Calculated properties

Task: estimate the PW6B95-D3(BJ)//ωB97X-D3(BJ) result for the gas-phase addition MoOCl4 + HBr → Mo(OH)BrCl4 (remark: not checked against measurements).
Answer: H(TS) − H(separated reactants) at 298 K on the singlet (S = 0) surface 95.7 kJ mol⁻¹

Q: What does LDA on PBEsol geometries give for argon atoms randomly occupying aluminum lattice sites in aluminium (Fm-3m) (2.9 defects per 100 lattice sites) (remark: many defects may have changed form on relaxing)?
A: The density of states at the Fermi level is 0.42 states/(eV atom).

Q: What does r2SCAN+rVV10 give for the band of the rock of CH3 bonded to C (mixed with the twist of CH2 bonded to C and S; the higher in wavenumber of 2 such; one mode per cell) at the reacting site after the step EtSH → SEt* + H* (EtSH dissociates at a bond to H) on adsorbate-free W(110) (1.1 nm² surface cell) (remark: the product may have lower forms)?
A: The weight of the assigned motion in the band is 41 %.

Q: What does binary-encounter-Bethe (BEB) theory on G0W0 levels//ωB97X-D3(BJ) give for gaseous As(NMe2)2 (name: bis(dimethylamido)arsenic) (remark: not checked against measurements)?
A: The electron-impact total ionization cross section (TICS) at 8 eV is 0.279 Å², the electron-impact total ionization cross section (TICS) at 10 eV is 1.05 Å², the electron-impact total ionization cross section (TICS) at 12 eV is 2.13 Å², the electron-impact total ionization cross section (TICS) at 15 eV is 4.30 Å², the electron-impact total ionization cross section (TICS) at 20 eV is 9.06 Å² and the electron-impact total ionization cross section (TICS) at 30 eV is 15.8 Å².

Q: What does HISS give for a regular Si-N bond near the interface of Si3N4 on the polar faces of Al0.25Ga0.75N (1.1 Å into the amorphous Si3N4 from interface 2, the N face, (000-1), of Al0.25Ga0.75N against Si3N4, total charge 0, reaction: Si-N + H2O → Si-OH + H-N) (remark: one path at one site in one model; the bonds that change differ from those named; an end point may not be fully relaxed; may include a change elsewhere in the stack; more than one step, with one saddle converged; the path dips below its end; not checked against measurements)?
A: The energy of the transition state relative to the final state is 2.36 eV.

Task: estimate the r2SCAN+rVV10 result for a top Sn atom (originally bonded to 6 F) carrying 4 H (the surface has 4 F fewer) on SnF4(001) (1.65 nm² supercell) (remark: a state may be metastable).
Answer: atomic charge of Sn from Bader analysis 1.90 e, Q_Bader(ligands, total) -1.23 e, Δz(Sn), outward positive -0.05 Å, smallest bond length linking the tin atom to the surface 2.11 Å and number of remaining Sn–surface bonds 2

Task: estimate the r2SCAN+rVV10 on rev-vdW-DF2 geometries result for an ordered monolayer of the alcohol C8H18O (R-OH → RO* + H*, R = octyl, H* on a surface anion) on unfunctionalized AlN(10-10) (4.32 molecules/nm², 2 per cell) (remark: not checked against measurements).
Answer: grafting energy per molecule from the vapour onto the ungrafted surface (favourable when negative) -3.91 eV

Q: What does DD-PBE0 give for missing oxygen atom in amorphous In-W oxide with an In-to-W atomic ratio of 14:1 (mean across sites) (remark: a learned potential made the glass; not checked against measurements)?
A: The Ea,min (single vacancy hop, q = +2) is 0.60 eV.

Task: estimate the r2SCAN on r2SCAN+rVV10 geometries result for a surface Co atom (bonded to 9 Co, and to P of the adsorbate; 0.1 Å above the adsorbate-free surface's top heavy atom) beside intact adsorbed PH3 on adsorbate-free Co(0001) (θ = 1.19 nm⁻²) (remark: at best metastable, as a reacted form is lower).
Answer: Q_Bader of Co (ground state) -0.05 e, net Bader charge of the core-ionized cobalt atom, core-hole charge included -0.12 e, local spin magnetic moment on Co in the ground state 1.52 μB and Co local magnetic moment (spin part, with core hole) 0.35 μB

Task: estimate the RPBE on r2SCAN geometries result for Be on the Ti site in titanium(III) nitride (Fm-3m) (chemical potentials bounded by the elemental phases or spontaneous vacancy formation, competing compounds not considered) (remark: not checked against measurements).
Answer: Be impurity formation energy in the Ti-rich limit, referenced to bulk Be 1.40 eV and Be impurity formation energy in the N-rich limit, referenced to bulk Be -0.37 eV

Q: What does transition-state theory on PBEsol give for a lone copper adatom on a pseudomorphic Ru monolayer film on Pt(111) (remark: not checked against measurements; the added element's arrangement is assumed)?
A: The surface-diffusion hop rate per path, lowest-barrier direction, 25 °C is 1.4e+09 s⁻¹, the surface-diffusion hop rate per path, lowest-barrier direction, 100 °C is 6.2e+09 s⁻¹, the surface-diffusion hop rate per path, lowest-barrier direction, 250 °C is 3.5e+10 s⁻¹ and the surface-diffusion hop rate per path, lowest-barrier direction, 400 °C is 9.3e+10 s⁻¹.

Q: What does HSE06 on r2SCAN geometries give for an O atom (of a hydroxyl; neighbours Zn at 2.07 Å (which has 4 O), In at 2.13 Å (6 O), In at 2.19 Å (5 O); H at 0.998 Å; 1.0 Å from the defect) at interstitial H (charge +1; as a hydroxyl; nearest metals Zn at 2.4 Å, Zn at 2.4 Å, In at 2.5 Å, In at 2.6 Å and Ga at 2.7 Å) in amorphous In-Ga-Zn oxide (In:Ga:Zn = 2:1:2) (remark: such values missed their lab check; a learned potential made the glass)?
A: The ¹⁷O NMR quadrupolar coupling parameter C_Q is -3.80 MHz and the electric field gradient asymmetry parameter is 0.85.

Q: What does RPBE on rescaled r2SCAN geometries give for a B interstitial in zirconium(III) nitride (Fm-3m) (B pushes one N aside and takes its lattice position, B2H6/H2 atmosphere at 1 bar of each gas, barring compound formation) (remark: not checked against measurements)?
A: The base-10 logarithm of the solid solubility of boron at 100 °C in atoms per matrix atom is -39.9, the base-10 logarithm of the solid solubility of boron at 400 °C in atoms per matrix atom is -19.6 and the base-10 logarithm of the solid solubility of boron at 800 °C in atoms per matrix atom is -10.1.

Task: estimate the r2SCAN with half a core hole result for an O atom (neighbours Ga at 1.88 Å (which has 5 O), Zn at 1.97 Å (4 O), Zn at 1.98 Å (3 O), Zn at 1.98 Å (3 O); 2.61 Å from the defect) at an O vacancy (charge 0; the missing O was bonded to 1 Ga and 2 Zn; nearest metals Ga at 1.5 Å, Zn at 1.5 Å, Zn at 2.1 Å, Ga at 3.2 Å and Zn at 3.4 Å) in a-GaZnO (Ga:Zn = 1:2) (broadened by 1 eV, energy scale aligned to the experimental peak of ZnO) (remark: not checked against measurements; a learned potential made the glass).
Answer: O K-edge XANES peak cross-section (only peak) 1.71 Mb

Task: estimate the DFT (r2SCAN) result for Sn on the Ga site adjacent to an As monovacancy in zinc blende gallium monoarsenide (F-43m) (net charge +2 e).
Answer: 2-atom average of the Ga net atomic charge (Bader) at 3.2 Å from the defect center 0.59 e, 3-atom average of the As net atomic charge (Bader) at 3.3 Å from the defect center -0.67 e, q_Bader(Ga) for one atom 3.3 Å from the defect center 0.61 e, 4-atom average of the As net atomic charge (Bader) at 4.1 Å from the defect center -0.65 e, 2-atom average of the As net atomic charge (Bader) at 4.2 Å from the defect center -0.65 e and 3-atom average of the As net atomic charge (Bader) at 4.8 Å from the defect center -0.65 e

Q: What does harmonic transition-state theory on r2SCAN+rVV10//rev-vdW-DF2 give for the reaction H2O* → OH* + H* on Ru(0001) precovered with 2.9 tmm per nm² (1.02 nm² cell, tmm: trimethylenemethane) (remark: the same calculation in rev-vdW-DF2 missed its lab check on clean surfaces' barriers)?
A: The 200 °C forward rate constant, log10(k/s⁻¹) is 6.6, the 300 °C forward rate constant, log10(k/s⁻¹) is 7.1, the 400 °C forward rate constant, log10(k/s⁻¹) is 7.5, the log10 of the reverse rate constant in s⁻¹ at 300 °C, per site at unit coverages is 3.1 and the log10(sr) at 300 °C, with sr the reactive sticking coefficient without blocking by the layer is -4.4.